ZnPbSe2 in P3m1, pressurized to 4 GPa / PBEsol / calculated E_gap 0.31 eV